First-principles data

- La2CuNSe2 [Ibam]: DFT (PBE) net magnetization 0.00 μB per atom